Calculated properties

With r²SCAN0, we obtain for C$_8$H$_6$O$_4$S$_2$W (P-1) (P = 3 GPa) a calculated smallest direct gap of 3.119 eV.